DFT results

AlRu, thin (110)-oriented layer, with a thickness of about 11 Å / WC / density of states N(E) averaged over approximately EF ± 0.2 eV: 0.995 states/eV per atom
Al2NiNb (space group I-4m2) / DFT (PBE) / density of states N(E) averaged over approximately EF ± 0.2 eV: 0.847 states/eV per atom / average Fermi velocity: 2.907 10⁵ m/s
PtTaAs2Br2 (space group Pm), ultrathin sheet, 1 ML / optB88-vdW / density of states N(E) averaged over approximately EF ± 0.2 eV: 0.502 states/eV per atom
NbO, thin (110)-oriented layer, t ≈ 8 Å, outermost Nb atoms replaced with W / DFT (PBE) / density of states N(E) averaged over approximately EF ± 0.2 eV: 0.489 states/eV per atom
Ni3Fe, (111) film, about 8 Å thick, with Co for the outermost Ni / DFT (PBEsol) / density of states N(E) averaged over approximately EF ± 0.2 eV: 0.953 states/eV per atom / highest spin moment of any atom: 2.775 μB
SnSi(100) surface (space group Pmma), slab thickness 8.6 Å, H-passivated / DFT-LDA / density of states N(E) averaged over approximately EF ± 0.2 eV: 0.033 states/eV per atom / surface formation energy with respect to the bulk and H2 molecules: 0.083 J/m²
MoReS3Se (space group Pm), sheet, 1 layer / r2SCAN+D3(BJ) / density of states N(E) averaged over approximately EF ± 0.2 eV: 0.523 states/eV per atom
Co(110) surface (space group Fm-3m), film thickness 12.2 Å / DFT (PBEsol) (remark: doubtful) / density of states N(E) averaged over approximately EF ± 0.2 eV: 2.568 states/eV per atom